1. monoclinic SrLiIBr$_{2}$ [No. 11]: r2SCAN+rVV10 conduction-band density-of-states effective mass 0.49 m0, effective density of states in the conduction band at 300 K 8.6e+18 cm⁻³, gap to the next-higher conduction band 0.18 eV, effective hole mass 8.9 m0, density of states effective mass of holes 13 m0, VB effective density of states at 300 K 1.2e+21 cm⁻³
2. tetragonal RhMn$_{4}$V$_{5}$ [No. 123]: DFT-r2SCAN (remark: metallic, and in good metals electrons carry most of the heat) K/G 1.35, longitudinal acoustic velocity 5.50 km/s, shear wave velocity 3.35 km/s, average sound velocity 3.70 km/s, θ$_{D}$ 464 K, κ$_{min}$ 1.2 W m⁻¹ K⁻¹
3. Tl2ZnVF6 [Fm-3m]: r2SCAN+U formation energy relative to the convex hull 2 meV per atom, crystal density 7.39 g/cm³, formation enthalpy with spin-orbit coupling -2.444 eV atom⁻¹
4. monoclinic Mo$_{2}$La$_{2}$Ge$_{2}$C [No. 12]: DFT-r2SCAN C44 85.0 GPa, C55 47.0 GPa, C66 60.6 GPa, C15 10.1 GPa, C25 -7.5 GPa, C35 -25.6 GPa
5. orthorhombic BaFrPS$_{4}$ [No. 62]: r2SCAN+rVV10 electric field gradient V$_{zz}$ at P -0.163 ×10²¹ V/m², quadrupole asymmetry parameter for phosphorus 0.57
6. tetragonal AuFr$_{5}$PoO$_{2}$ [No. 123]: r2SCAN+rVV10 conduction-band density-of-states effective mass 0.40 m0, effective density of states in the conduction band at 300 K 6.4e+18 cm⁻³, gap to the next-higher conduction band 1.27 eV, effective hole mass 2.1 m0, density of states effective mass of holes 7.7 m0, VB effective density of states at 300 K 5.4e+20 cm⁻³
7. Ca5Y3Mn3Ti5O24 [P1]: r2SCAN+U conduction-band density-of-states effective mass 1.4 m0, effective density of states in the conduction band at 300 K 4.1e+19 cm⁻³, separation between the lowest conduction band and the next one of the same spin 0.57 eV, energy separation to the opposite-spin conduction band minimum 0.48 eV, effective hole mass 1.5 m0, density of states effective mass of holes 2.5 m0
8. rhombohedral AuIr$_{3}$La$_{8}$Te$_{4}$ [No. 166]: r2SCAN+rVV10 volume per atom 30 A^3/atom
9. cubic InPtSb [No. 216]: DFT-r2SCAN E$_{F}$-referenced center of mass of the occupied Sb 5s partial DOS -9.90 eV, Sb 5p orbital occupancy per atom 3.2, E$_{F}$-referenced center of mass of the occupied Sb 5p partial DOS -4.23 eV
10. C20H24N8O6S6 [P-1]: r2SCAN+rVV10 N 2p orbital occupancy per atom 3.6, nitrogen 2p band centre (filled states only, valence band top at zero) -6.86 eV, S 3p orbital occupancy per atom 3.0, sulfur 3p band centre (filled states only, valence band top at zero) -5.73 eV
11. rhombohedral TiV$_{3}$P$_{6}$O$_{24}$ [No. 146]: r2SCAN+U volume per atom 13 A^3/atom
12. FrIn3 [I-4m2]: DFT-r2SCAN average Bader volume per Fr atom 44.3 Å³, average Bader volume per In atom 33.9 Å³
13. tetragonal Pt$_{7}$MnSb$_{2}$ [No. 139]: r2SCAN with spin–orbit coupling magnetocrystalline anisotropy energy per unit volume -2.53 MJ/m³, magnetocrystalline anisotropy energy -2.8 meV per magnetic atom
14. tetragonal SnNiPoO [No. 129]: r2SCAN+rVV10 E$_{form}$ -0.6 eV atom⁻¹
15. triclinic HfKCl$_{14}$ [No. 1]: DFT-HSE06 maximum absolute site-projected moment within Cl spheres 0.31 μ_B
16. monoclinic Ba$_{2}$GeTe$_{3}$ [No. 15]: r2SCAN+rVV10 energy spacing of the two uppermost valence bands 0.00 eV
17. tetragonal Rh$_{5}$Y$_{2}$GeB$_{2}$ [No. 127]: DFT-r2SCAN average interband ε₂ between 800 and 2500 nm 34
18. tetragonal InTiRh$_{2}$ [No. 139]: DFT-r2SCAN abs. cross section per particle volume (small sphere in water, 400–700 nm) 9.0 μm²/μm³, abs. cross section per particle volume (small sphere in water, 700–1350 nm) 4.9 μm²/μm³
19. tetragonal CuNiCo$_{2}$N [No. 123]: DFT-r2SCAN E$_{form}$ 0.1 eV atom⁻¹
20. triclinic Zn$_{2}$AsO$_{5}$H [No. 2]: DFT-r2SCAN mean Bader charge on zinc atoms 1.40 e, mean Bader charge on hydrogen atoms 0.61 e, mean Bader charge on arsenic atoms 2.83 e, mean Bader charge on oxygen atoms -1.25 e
21. orthorhombic GaIn$_{2}$Sr [No. 38]: DFT-r2SCAN mean Bader charge on strontium atoms 1.33 e, mean Bader charge on indium atoms -0.41 e, mean Bader charge on gallium atoms -0.51 e
22. rhombohedral IrAgF$_{6}$ [No. 148]: DFT-r2SCAN C11 30.1 GPa, C12 11.2 GPa, C13 16.9 GPa, C33 28.9 GPa, C44 14.0 GPa, C14 -6.2 GPa
23. triclinic (C$_{4}$H$_{6}$O$_{4}$)(CH$_{4}$N$_{2}$S)$_{2}$ [No. 2]: r2SCAN+rVV10 shifted to the HSE06 gap static refractive index n(0) 1.70, high-frequency dielectric constant 2.90, real part of the complex refractive index at 589 nm 1.74, long-wavelength Δn 0.238, birefringence (λ = 589 nm) 0.244, Abbe's number 24
24. trigonal Mn$_{2}$ZnBa$_{6}$Cl$_{6}$F$_{12}$ [No. 147]: DFT-HSE06 calculated bandgap energy 5.3 eV